Simulation summary

- interstitial C near the SiO2/4H-SiC interfaces on both polar faces, 2.4 Å into the 4H-SiC from interface 2, the C face, (000-1), of 4H-SiC against SiO2, bonded to 2 C at charge +2, bonded to 2 C + 2 Si at charge -2: HSE06 (remark: one site in one model) net spin moment (charge state +1) 1 μB, length of the C atom's shortest bond, to C (charge state +1) 1.346 Å, intrinsic atomic orbital (IAO) charge of the C atom (charge state +1) -0.04 e, largest Hirshfeld spin of one atom, on C (charge state +1) 0.37 μB
- interstitial H near the interface of pseudomorphic Si on Si0.75Ge0.25(001), 1.3 Å from interface 1 into the Si, q = +1: bonded to 2 Si, q = -1: bonded to 1 Si: HSE06 (remark: one site in one model) net spin moment (charge state -1) 0.00 μB, length of the H atom's shortest bond, to Si (charge state -1) 1.698 Å, intrinsic atomic orbital (IAO) charge of the H atom (charge state -1) -0.24 e
- WS2 (2H, freestanding monolayer, 4% biaxial tension) with Nb in place of one W atom: HSE06 (remark: such sites, shapes and spins missed their lab check) net spin moment (charge +1) 0.0 μB, distance from the Nb atom to its nearest neighbour, S (charge +1) 2.48 Å, Bader charge of the Nb atom (charge +1) 1.74 e, net spin moment (charge 0) 1 μB, distance from the Nb atom to its nearest neighbour, S (charge 0) 2.48 Å, Bader charge of the Nb atom (charge 0) 1.73 e
- isolated potassium adatom on an unsupported 2H-MoS2 monolayer: HSE06 (remark: such sites, shapes and spins missed their lab check) net spin moment (charge +1) 0.0 μB, distance from the K atom to its nearest neighbour, S (charge +1) 3.25 Å, height of the K atom above the sheet's outer atomic plane (charge +1) 2.68 Å, Bader charge of the K atom (charge +1) 0.93 e
- an O vacancy near the interface of Al2O3 on 4H-SiC(0001), 5.4 Å into the amorphous Al2O3 from interface 1, the Si face, (0001), of 4H-SiC against Al2O3, at a site bonded to 3 Al: HSE06 (remark: one site in one model) net spin moment (charge state 0) 0.00 μB, shortest distance across the vacancy, Al-Al (charge state 0) 2.63 Å
- Nb on W's site in free-standing monolayer WSe2 (2H) under 2% biaxial tension: HSE06 (remark: the spin is unsure; such sites, shapes and spins missed their lab check) net spin moment (charge +1) 2 μB
- near-interface H interstitial at coherently strained Al0.25Ga0.75N on GaN(0001), 2.7 Å into the GaN from interface 1, the Ga face, (0001), of GaN against Al0.25Ga0.75N, bonded to 1 Ga + 1 N at charge +1, bonded to 3 Ga at charge -1: HSE06 (remark: one site in one model) net spin moment (charge state -1) 0.00 μB, length of the H atom's shortest bond, to Ga (charge state -1) 1.833 Å, intrinsic atomic orbital (IAO) charge of the H atom (charge state -1) -0.25 e
- N vacancy near the interface, SiO2 on Si3N4, layer: amorphous Si3N4, distance from interface 2: 0.3 Å, bonded atoms: 3 Si: HSE06 (remark: one site in one model) net spin moment (charge state +1) 0.00 μB, shortest distance across the vacancy, Si-Si (charge state +1) 2.29 Å